vapor-phase abstraction reaction of (ethylcyclopentadienyl)dicarbonylrhodium with CH3 to Rh(cyclo[C(CHCH3)CHCHCHCH])(CO)2 + CH4; ωB97M-V//ωB97X-D3(BJ) (remark: this method missed its lab check on transition metals' reaction enthalpies); ΔH of reaction at 298 K -69.3 kJ mol⁻¹; ΔG_rxn (100 °C, 1 bar) -69.5 kJ mol⁻¹; ΔG_rxn (200 °C, 1 bar) -69.2 kJ mol⁻¹; ΔG_rxn (300 °C, 1 bar) -68.8 kJ mol⁻¹; ΔG_rxn (400 °C, 1 bar) -68.4 kJ mol⁻¹
migration of atomic nitrogen out toward the stepped (321) face of molybdenum, weakest-bound of 3 N adatoms per supercell (5.4 atoms/nm²), from its preferred site 2.15 to 4.3 Å below the surface to its preferred subsurface site in the top 2.15 Å, others still adsorbed; BEEF-vdW on rescaled rev-vdW-DF2 geometries (remark: not checked against measurements; a whole plane shifted sideways, so it may depend on the slab's size); overall energy barrier without zero-point correction 1.08 eV
zinc-blende InP (space group F-43m), Si on P's site, charge 0, spin 1/2, about Cs symmetry, nucleus: Si with 4 In at 2.55 to 2.65 Å, part of the defect and with the most spin; r2SCAN on HSE06 geometries (remark: sensitive to the k-mesh; the isotropic part lacks core polarization); isotropic hyperfine constant a(²⁹Si) -18.6 MHz; anisotropic ²⁹Si hyperfine constant b (A∥ = a + 2b) -25.8 MHz
non-crystalline Ga-Zn oxide of metal composition Ga:Zn = 2:1, O atom (neighbours Ga at 1.83 Å (which has 4 O), Ga at 1.87 Å (4 O), Zn at 1.94 Å (3 O); 2.61 Å from the defect) at interstitial H (charge -1; as H on metal; nearest metals Zn at 1.6 Å, Zn at 1.7 Å, Zn at 2.8 Å, Ga at 3.0 Å and Zn at 3.1 Å); r²SCAN (remark: not checked against measurements; a learned potential made the glass; usually not the lowest form at this charge; without the cell's charged background, about 0.2 eV higher per unit of positive charge; with the core hole its sign may differ); initial-state O 1s core-level shift (CLS) from the mean O binding energy in the defect-free film 0.11 eV; O 1s binding energy shift in the initial-state approximation, relative to the same atom without the defect -0.39 eV
the transition state of the gas-phase ligand exchange NiH(tmeda)Cl + BH3 → NiH2(tmeda) + BH2Cl, triplet path, step 1 of 2; tmeda: tetramethylethylenediamine; ωB97X-D3(BJ); Ni–Cl distance (bond broken in the reaction) 2.25 Å; Mayer bond order (MBO) of the Ni–Cl bond cleaved during the reaction 0.74; B–H distance (bond broken in the reaction) 1.19 Å; Mayer bond order (MBO) of the B–H bond cleaved during the reaction 0.96; Ni-H bond distance (bond that forms during the reaction) 2.56 Å; Ni-H Mayer bond order (bond formed by the reaction) 0.00
pristine (110) face of NiAl, ordered monolayer of the alkyne C10H18 (R-C≡CH → RCC* + ½ H2, R = octyl), surface density 3.46 molecules per nm², 2 in each cell; optB88-vdW on rev-vdW-DF2 geometries (remark: not checked against measurements); SAM formation energy per molecule vs the unfunctionalized surface and gas-phase precursor (negative if exothermic) -1.82 eV
a-In–Ga–Zn–O with cation ratio In:Ga:Zn = 2:3:1, O atom (neighbours Ga at 1.84 Å (which has 4 O), Ga at 1.85 Å (4 O), In at 2.25 Å (6 O); 2.57 Å from the defect) at interstitial H (charge -1; as H on metal; nearest metals Ga at 1.5 Å, Ga at 2.4 Å, Ga at 2.8 Å, Ga at 3.1 Å and Ga at 3.3 Å); HSE06 ΔSCF on r2SCAN geometries (remark: not checked against measurements; a learned potential made the glass; usually not the lowest form at this charge; includes a lasting rearrangement of the glass; without the cell's charged background, about 0.2 eV higher per unit of positive charge); oxygen 1s core-level binding energy minus its mean value in the film without defects -0.22 eV
Tm-substituted m-phase Hf0.5Zr0.5O2 (P21/c) with a Tm cation fraction of 12.5% and a compensating O-vacancy fraction of 3.12%, zero pressure, one Hf14Zr14Tm4O62 SQS; r²SCAN; average clamped static dielectric constant 18.4; smallest principal static relative permittivity, strain-clamped 15.9; median principal value of the static relative permittivity tensor, constant strain 18.8; greatest principal value of the static relative permittivity tensor at zero strain change 20.4
a-In–Ga–Zn–O with cation ratio In:Ga:Zn = 3:2:1, O atom (bonded to 1 In, 1 Ga and 1 Zn; 3.96 Å from the defect) at interstitial H (charge +1; as a hydroxyl; nearest metals Zn at 2.3 Å, Ga at 2.4 Å, In at 2.6 Å, Ga at 3.0 Å and In at 3.0 Å); r²SCAN (remark: not checked against measurements; a learned potential made the glass; without the cell's charged background, about 0.2 eV higher per unit of positive charge; with the core hole its sign may differ); initial-state O 1s core-level shift (CLS) from the mean O binding energy in the defect-free film -0.01 eV; O 1s binding energy shift in the initial-state approximation, relative to the same atom without the defect -0.01 eV
amorphous In-Ga-Zn oxide (In:Ga:Zn = 2:1:3), Zn atom (bonded to 4 O; 3.45 Å from the defect) at an O vacancy holding two H (charge +2; as one H on metal and a hydroxyl; the missing O was bonded to 1 Ga and 3 Zn; nearest metals Zn at 1.9 Å, Zn at 2.0 Å, Zn at 2.3 Å, Ga at 3.1 Å and Zn at 3.4 Å); LAK on r2SCAN geometries (remark: such values missed their lab check; a learned potential made the glass); ⁶⁷Zn quadrupole coupling C_Q (eQV_zz/h) 18.8 MHz
gas-phase dissociative electron attachment e⁻ + SbCl2(NHtBu) → SbCl(NHtBu) + Cl⁻; CCSD(T)//ωB97X-D3(BJ) (remark: not checked against measurements); 0 K thermochemical limit for the reaction -0.03 eV
wurtzite-structure Al0.75Sc0.25N containing 8.33 at.% calcium and 8.33 at.% zirconium relative to total cations, zero stress, single Al28Sc12Zr4Ca4N48 SQS, homogeneous polarization switching via the nonpolar h-BN-like phase; r²SCAN (remark: the same calculation in r2SCAN+rVV10 missed its lab check; real films switch at far lower fields); Ec (intrinsic, max. path slope, forward) 12.9 MV/cm; backward-switching intrinsic Ec, from the steepest gradient of the energy–polarization path 12.1 MV/cm